Simulation summary

With RPBE ΔSCF on r2SCAN+rVV10 geometries, we obtain for an O atom (bonded to N) of intact adsorbed Co(CO)3(NO) on bare Ir(111) (coverage 0.98 per nm²) (remark: its lab check passed, but had no case like this; at best metastable, as a reacted form is lower; a charge-transfer final state, so the main line may lie higher) a BE(O 1s) relative to the Fermi edge with single-line experimental calibration of 532.77 eV.

With optB88-vdW//rev-vdW-DF2, we obtain for SiH₂I at Ni-terminated Ni₂Si(100) (δ phase, b < a < c axis convention) precovered by 5.7 I per nm² (supercell area of 1.05 nm²) (remark: the same calculation in rev-vdW-DF2 missed its lab check on clean surfaces; an adsorbed state may be short-lived) a formation energy taking SiH₄(g), HI(g) and H₂(g) as reference states of -1.36 eV.

Calculations on a periodically ordered alloy containing 1 O_N per 8 N lattice sites in aluminum nitride (P6₃mc) (wurtzite structure, neutral Al₈N₇O supercell, space group Cm, sheared on (101̄0) along [1̄21̄0], all other stress components relaxed) with r²SCAN (remark: the cell distorts with no load, and only one orientation of that was followed) yield a separation of the aluminum–nitrogen neighbours most extended by the load when sheared to 0% strain of 1.896 Å, a separation of the aluminum–nitrogen neighbours most extended by the load when sheared to 1.4% strain of 1.909 Å, a separation of the aluminum–nitrogen neighbours most extended by the load when sheared to 3.5% strain of 1.923 Å, a separation of the aluminum–nitrogen neighbours most extended by the load when sheared to 7% strain of 1.943 Å, a separation of the aluminum–nitrogen neighbours most extended by the load when sheared to 10.5% strain of 1.962 Å and a separation of the aluminum–nitrogen neighbours most extended by the load when sheared to 14% strain of 1.980 Å.

Calculations on a tetragonal P4mm BaTiO₃(001) ferroelectric capacitor with Cr(001) electrodes under short-circuit boundary conditions (17 cation planes thick, ending in BaO, bcc Cr strained to fit the film, started as one domain, polarity named as it started) with r2SCAN+rVV10 (remark: not checked against measurements; the film split into two opposed domains, so its polarization and field are only means; carriers spilled into the film in r2SCAN+rVV10, so barriers and fields reflect a pinned band edge, not the interface) yield a P_z(E = 0) of the mid-film structure of 5.7 μC/cm².

With RPBE ΔSCF on r2SCAN+rVV10 geometries, we obtain for a W atom (bonded to 4 N) of intact adsorbed W(NtBu)2(NMe2)2 on bare Cu(111) slab (adsorption density 0.67 nm⁻²) (remark: not checked against measurements; less sure for a transition metal in a compound) a core-level W 4f7/2 binding-energy shift (relative to W bonded to 4 N in gaseous W(NtBu)2(NMe2)2, after adding the adsorbate-free surface's work function) of -0.23 eV.

Calculations on a Ga atom (neighbours O at 1.77, 1.84, 1.89 and 1.93 Å; nearest metal Ga at 3.11 Å; 2.41 Å from the defect) at interstitial H (charge +1; as a hydroxyl; nearest metals Ga at 2.4 Å, Ga at 2.5 Å, Ga at 2.7 Å, Ga at 3.0 Å and Ga at 3.5 Å) in amorphous-phase Ga₂O₃ with HSE06 on r2SCAN geometries (remark: such values missed their lab check; a learned potential made the glass; includes a lasting rearrangement of the glass) yield a ⁷¹Ga quadrupole coupling constant (C_Q) of -25.0 MHz and a quadrupolar asymmetry parameter η_Q of 0.76.

Calculations on In3 cluster on Pt(111) (unreacted on the surface) with RPBE (remark: the same calculation in r2SCAN+rVV10 missed its lab check) yield an energy of the heaped or upright form relative to the flat-lying form of 1.29 eV.

Calculations on F replacing O paired with N replacing O in α-aluminum oxide (charge -1, spin 1/2, about C1 symmetry, nucleus: Al with 5 O at 1.87 to 2.11 Å, with the most spin) with HSE (remark: this charge is never the stable one) yield a ²⁷Al quadrupolar coupling constant of -8.52 MHz, an electric field gradient asymmetry parameter of 0.56, a spin density integrated over the atom's Voronoi cell of 0.418 electrons, a spin-up minus spin-down s occupation in the atom's PAW sphere of 0.167 electrons, a p-orbital spin population in the atom's PAW sphere of 0.085 electrons and a d-orbital spin population in the atom's PAW sphere of 0.009 electrons.

With DD-r2SCAN, we obtain for Mn on Zr's site in monoclinic ZrO2 (P21/c) (net spin 4 μB at charge +1 and 3 μB at charge 0) (remark: the spin is unsure; such values missed their lab check) a ħΩ (charge +1, +1/0 configuration coordinate) of 33 meV, a Franck–Condon energy E_FC in final charge state 0, from the ground-state geometry of initial charge state +1 of 1.22 eV, a Huang–Rhys factor in charge state 0, starting from the geometry of charge state +1 of 32, a ħΩ (charge 0, +1/0 configuration coordinate) of 33 meV and an emission FWHM at 0 K for electron capture in charge state +1 of 0.54 eV.

With optB88-vdW//rev-vdW-DF2, we obtain for splitting of CH₂OH* into co-products CH₂* and OH* on the (100) face of rhodium (remark: not checked against measurements) a reaction energy for separately adsorbed reactants and products of -0.44 eV.

With r2SCAN+rVV10, we obtain for the band of the less bonded N-H stretch of hydrogen-bonded NH2 bonded to Hf and Si (one mode per cell) at the reacting site before the step N-HfCl3* + NH3 → N-HfCl2(NH2)* + HCl (earlier: HfCl4 binds at N-H and loses Cl as HCl) on (0001) face of beta-Si₃N₄ carrying 6.0 NH₂ sites and 6.0 NH sites per nm² (1.5 nm² surface cell) (remark: such values missed their lab check in r2SCAN+rVV10; rough for a hydrogen-bonded group) an anharmonic wavenumber estimated from a Morse potential of 3312 cm⁻¹.

Calculations on the reaction O-InMe(dmp)* + O3 → O-In(dmp)(OOOMe)* (oxidant's insertion; following O-H* + InMe2(dmp) → O-InMe(dmp)* + CH4; the grafted In is bonded to one O of the surface; dmp = 3-dimethylaminopropyl) on α-cristobalite SiO2(101) with 4.9 single silanols per nm² (1.63 nm² cell) with RPBE//r2SCAN+rVV10 (remark: not checked against measurements; an electron probably moves on adsorption; the surface has already gained unpaired spins) yield an energy of adsorption before reaction, with negative values for bound states of 0.17 eV.